crystal	system	theory	remark	result
aqueous Si–N bond hydrolysis in the silicon nitride model cluster Si(NH2)2(OH)-NHSiH3 with assistance from H2PO4⁻	associative pathway, 3 additional explicit waters, etchant concentration 1 mol/L	ωB97M-V/SMD//B3LYP-D4	this method missed its lab check; the change with temperature is unreliable; probably overstates the barrier, as another protonated group would leave first; ωB97M-V's Si-N barriers are far below those from measured etch rates	Gibbs energy barrier at 80 °C (largest rise from the reactants or any minimum reached first) 50.4 kJ/mol; log10 of the Eyring rate per bond in s⁻¹ (80 °C, 1 mol/L of etchant) 5.4; Gibbs energy barrier at 160 °C (largest rise from the reactants or any minimum reached first) 52.1 kJ/mol; log10 of the Eyring rate per bond in s⁻¹ (160 °C, 1 mol/L of etchant) 6.7
Cr substituting for Hf in free-standing monolayer 1T-HfS2	-	DFT-HSE06	depends on the cell's size; a hybrid suits the metal reservoir poorly; a lower bound, as the guest's own compounds aren't counted; not checked against measurements	formation energy when neutral (Hf-rich, with Cr from bcc Cr) 3.97 eV; formation energy when neutral (S-rich, with Cr from bcc Cr) -1.34 eV
Ru(CO)5 on H-precovered Ru(0001) (7.5 H/nm²)	supercell area of 1.59 nm²	rev-vdW-DF2	this method missed its lab check on clean surfaces; a ligand is bound by another atom than usual; it may split as it lands	adsorption energy (negative if bound) -3.87 eV
the reaction Al(C2H5)2(acac)* → Al(C2H5)(acac)* + C2H5* on Al/Ni-terminated NiAl(110)	acac: acetylacetonate	optB88-vdW//rev-vdW-DF2	the same calculation in rev-vdW-DF2 missed its lab check	activation barrier from the adsorbed reactant 0.90 eV; energy of the transition state relative to the gas-phase reactant -0.23 eV